Calculated properties

HSE06 on r2SCAN geometries predicts that a Ga atom (neighbours O at 1.79, 1.85 and 1.86 Å; H at 1.61 Å; nearest metal Zn at 2.97 Å; 1.61 Å from the defect) at an O vacancy holding one H (charge +1; as H on metal; the missing O was bonded to 2 Ga and 1 Zn; nearest metals Ga at 1.8 Å, Zn at 2.0 Å, Ga at 2.8 Å, In at 2.9 Å and In at 3.4 Å) in InGaZnO<sub>4</sub> (amorphous) (remark: such values missed their lab check; a learned potential made the glass; includes a lasting rearrangement of the glass) has a ⁷¹Ga quadrupolar coupling constant C_Q of -13.7 MHz and a η<sub>Q</sub> of 0.08. DFT (LDA) predicts that rutile TiO2 with 2 Al for Ti and 1 O vacancy in 16 formula units (lowest arrangement found, (101) film at -1% biaxial strain, space group P1, the ideal rutile cell's axes, single domain at 0 K and fixed strain) (remark: the same calculation in r2SCAN+rVV10 missed its lab check; the rutile cell can't hold a distortion that may lower it; for one orientation of the dopants; the cell is polar, so this may be a frozen ferroelectric's response; undoped rutile TiO2 comes out much too soft) has an effective out-of-plane k value over ±1 MV/cm of 163, a through-thickness polarization induced by a 1 MV/cm field (polarity with the weaker response) of 13.96 μC/cm2 and an out-of-plane energy storage density at 1 MV/cm (stiffer polarity) of 5.98 J/cm³. transition-state theory on r2SCAN+rVV10 predicts that the reaction Ru(tmm)(CO)3 → Ru(tmm)(CO)2* + CO* (Ru(tmm)(CO)3 = tricarbonyl(trimethylenemethane)ruthenium) at a full inhibitor layer of aniline (bound by aniline → C6H6N* + ½ H2; 4.5 per nm²), less one molecule per cell, on TiN(100) (clean surface) (surface cell area 1.78 nm², p = 10 Pa) (remark: not checked against measurements; from a constrained structure, not a true saddle; with estimated vibrations) has an Arrhenius E<sub>a</sub> of the reaction from the adsorbed state at 250 °C of 0.68 eV, a log10 of the prefactor of the reaction from the adsorbed state in s⁻¹ at 250 °C of 13.1, a log10(k/s⁻¹) from the adsorbed state at 250 °C of 6.6, a log10 of the reverse rate constant in s⁻¹ at 250 °C of 10.3 and a log10 of forward reaction events per site per second at 250 °C, disregarding the reverse reaction of -4.3. transition-state theory on optB88-vdW//r2SCAN+rVV10 gives the reaction Hf(NMe2)4 → C8H23HfN4* + H* (by C-H scission; Hf(NMe2)4 = tetrakis(dimethylamido)hafnium) at a full inhibitor layer of butylphosphonic acid (bound by BuPO3H2 → PC4H10O3* + ½ H2; 5.7 per nm²) on clean (0001) surface of ruthenium (surface cell area 1.57 nm², p = 10 Pa) (remark: not checked against measurements; a surface atom is drawn up, over an unknown barrier; from a constrained structure, not a true saddle; its electronic state is in doubt; the final products' energy is unknown; the reference layer relaxed to a lower form; with estimated vibrations) a common logarithm of the net per-site reaction rate in s⁻¹ at 150 °C, competition from other reactions ignored of -96.2, a common logarithm of the net per-site reaction rate in s⁻¹ at 250 °C, competition from other reactions ignored of -79.1 and a common logarithm of the net per-site reaction rate in s⁻¹ at 350 °C, competition from other reactions ignored of -67.5. CCSD(T)//ωB97X-D3(BJ) predicts that the gas-phase dissociative ionization e⁻ + CF2=CFCH=CH2 → C2F3⁺ + C2H3 + 2 e⁻ (parent molecule: 1,1,2-trifluoro-1,3-butadiene) (remark: a ground state's spin is unsure) has a thermochemical onset at 0 K of 15.43 eV. PBEsol ΔSCF on r2SCAN geometries gives sulfur substituting for nitrogen paired with a nitrogen vacancy (SN–VN) in w-aluminum nitride (charge 0, atom: N with 4 Al at 1.84 to 1.90 Å, 3.2 Å from the defect) (remark: such values missed their lab check) a ΔE<sub>B</sub>(N 1s) relative to the perfect crystal of -0.47 eV. ωB97M-V//ωB97X-D3(BJ) gives gaseous AlH2(nBu) (name: butyldihydridoaluminium) an IP_vert of 9.56 eV and an adiabatic ionisation potential (AIP) of 8.57 eV. LDA on r2SCAN+rVV10 geometries gives a free-standing rutile (P42/mnm) TiO<sub>2</sub>(110) slab with 4 cation layers (2 by 1 cell, each surface having taken up 2 NH<sub>3</sub> for every 38 Å²) (remark: not checked against measurements; these methods wrongly put other TiO2 phases below rutile) a relative energy (bulk P42/mnm rutile plus free NH<sub>3</sub> at 0 K taken as zero) of -46.6 meV per cation. LDA on r2SCAN+rVV10 geometries gives N in place of O at the 180° domain wall on (010) in polar orthorhombic (Pca21) HfO2 (with the tetragonal pattern kept and the polar layers in register, charge -1, defect at (0.25, 0.75, 0.25) of the non-polar parent's cell, 3-fold O site, one defect per 53 Å² of wall, wall moving with oxygen staying in its cation tetrahedron) (remark: not checked against measurements) a domain-wall motion barrier without the defect, for the same wall area of 0.191 eV. DFT-r2SCAN predicts that arsenic substituting for silicon paired with an interstitial hydrogen atom (As<sub>Si</sub>–H<sub>i</sub>) in quartz (silica) in P3<sub>2</sub>21, trigonal (M<sub>tot</sub> = 1 μ_B at q = -1, M<sub>tot</sub> = 0 μ_B at q = -2, metastable state at q = -2) (remark: it has rearranged away from the named sites; one charge is never the lowest (negative U); the pair isn't bound at some charges; one charge would lose its carrier to a band; such values missed their lab check) has a structural relaxation energy of the q = -1 state from the atomic positions of the q = -2 state of 1.81 eV and a structural relaxation energy of the q = -2 state from the atomic positions of the q = -1 state of 1.20 eV. HSE06 ΔSCF on r2SCAN+rVV10 geometries gives an F atom (bonded to Mo; F-Mo 1.84 Å) of intact adsorbed MoF6 on bare monoclinic-phase HfO<sub>2</sub> (-111) substrate (areal coverage of 0.76 per square nanometer) (remark: not checked against measurements; at best metastable, as a reacted form is lower; less sure, as electrons probably drifted into a level that the hole pulls down) a F 1s XPS chemical shift referenced to the F atom bonded to Mo in the free MoF<sub>6</sub> molecule of -2.73 eV. DFT-HSE06 predicts that O at an interstitial site in amorphous In-Ga-Zn oxide (In:Ga:Zn = 4:2:3 at. ratio) (at a site where it rests at charge 0 as a peroxide ion, with O bonded to Ga at 1.89 Å, Zn at 2.09 Å, and O bonded to Ga at 2.05 Å, Zn at 2.25 Å, In at 2.40 Å) (remark: a learned potential made the glass; not checked against measurements, and a related check on crystals missed; the RPA puts such levels lower in energy; one site in one model) has a (0/2−) level's depth below the conduction band minimum of 0.55 eV.